First-principles data

single N-for-O substitution in amorphous-phase InGaZnO4, O site with bonds of 1.85 Å to Ga, 2.05 Å to Zn, and 2.16 and 2.55 Å to In before substitution
functional: r2SCAN
remark: a learned potential made the glass; not checked against measurements, and a related check on crystals missed; one site in one model
reaction energy of filling the O vacancy (negative if favourable) (from ½N2, charge 0 when empty and -1 when filled, Fermi level at the conduction band minimum): 0.06 eV
reaction energy of filling the O vacancy (negative if favourable) (from ½N2, charge +2 when empty and -1 when filled, Fermi level at the conduction band minimum): 0.55 eV

Cl on O's site in amorphous In-Ga-Zn oxide (In:Ga:Zn = 5:1:6), at an O site originally bonded to Zn at 1.94 Å, Zn at 1.97 Å, Zn at 2.03 Å, In at 2.10 Å
functional: HSE06
remark: a learned potential made the glass; not checked against measurements; one site in one model
reaction energy of filling the O vacancy (negative if favourable) (from ½Cl2, charge 0 when empty and +1 when filled, Fermi level at the conduction band minimum): -2.01 eV
reaction energy of filling the O vacancy (negative if favourable) (from ½Cl2, charge +2 when empty and +1 when filled, Fermi level at the conduction band minimum): -1.36 eV

substitutional N at the O site in a-InGaZnO with In:Ga:Zn = 1:3:2, O site with Ga–O = 1.84 Å, Zn–O = 1.88 Å and In–O = 2.22 Å before defect formation
functional: DD-PBE0
remark: a learned potential made the glass; not checked against measurements, and a related check on crystals missed; one site in one model
reaction energy of filling the O vacancy (negative if favourable) (from ½N2, charge 0 when empty and -1 when filled, Fermi level at the conduction band minimum): -1.10 eV
reaction energy of filling the O vacancy (negative if favourable) (from ½N2, charge +2 when empty and -1 when filled, Fermi level at the conduction band minimum): -2.84 eV